Calculated properties

| crystal | system | functional | remark | mean ICOHP of the intact back bonds to Ge before the modification (surface Ge bonded to 1 H of the added atoms) [eV] | mean ICOHP of the intact back bonds to Ge after the modification (surface Ge bonded to 1 H of the added atoms) [eV] |
|---|---|---|---|---|---|
| H-terminated Ge(110) (one H per top Ge atom) with 4.4 HF per nm² adsorbed | 1.36 nm² cell | r2SCAN+rVV10 | a rebuilt layer, which a real surface needn't reach; from a provisional projection | -5.26 | -5.34 |